Calculated properties

monoclinic NaAuH3 (C2/m) by an independent-particle absorption spectrum (r2SCAN, shifted to HSE06's gap) (remark: by direct transitions alone, 0.12 eV above the indirect gap) => threshold energy hν for an absorption coefficient of 1 per micron 0.66 eV
orthorhombic Pd3V2S8 (Pbam) by an independent-particle absorption spectrum (r2SCAN, shifted to HSE06's gap) (remark: by direct transitions alone, 0.11 eV above the indirect gap) => threshold energy hν for an absorption coefficient of 1 per micron 1.15 eV